compound  space group  system  functional  remark  log10 of the solubility in O atoms per host atom (100 °C)  log10 of the solubility in O atoms per host atom (400 °C)  log10 of the solubility in O atoms per host atom (800 °C)
cubic Ir  Fm$\bar{3}$m  O–vacancy complex, vacancies in thermal equilibrium, H$_2$O and H$_2$ partial pressures of 1 bar each, neglecting compound formation  r2SCAN meta-GGA  not checked against measurements  -57.7  -32.6  -20.8